Computed values

r2SCAN+D3(BJ)-ATM gives N$_{6}$Zn (P2$_{1}$/c) (biaxially strained by +1% in the (001) plane) a cell volume per atom of 13.7 Å³ per atom.

DFT-PBEsol gives GaTaTiW (F$\bar{4}$3m) a bulk elastic modulus of 195 GPa.